| Crystal | System | Method | Remark | Result |
|---|---|---|---|---|
| Zn(C2H5)* + MoO2F2* → Zn(C2H5)F* + MoO2F* on Mo(110) | - | optB88-vdW//rev-vdW-DF2 | the same calculation in rev-vdW-DF2 missed its lab check; only an estimate, as no saddle converged | E_TS − E_IS, with the reactants adsorbed separately as the initial state 0.43 eV |
| scission of a free Mn2(CO)10 molecule yielding two separate Mn(CO)5 fragments | - | B2GP-PLYP-D3(BJ)//ωB97X-D3(BJ) | not checked against measurements | bond strength (BDE, 0 K) 2.05 eV |
| the gas-phase dissociative ionization e⁻ + PI → P + I⁺ + 2 e⁻ | - | CCSD(T)//ωB97X-D3(BJ) | not checked against measurements | thermodynamic threshold energy at 0 K 12.26 eV |
| interstitial oxygen in amorphous indium gallium zinc oxide (In:Ga:Zn = 1:1:2) | local structure when q = 0: peroxide unit, O–Ga/O–Zn = 1.96/2.06 Å for one O and 1.88/1.93 Å for the other | HSE06 (relaxed in HSE06) | a learned potential made the glass; not checked against measurements, and a related check on crystals missed; one site in one model | effective correlation energy U -0.35 eV |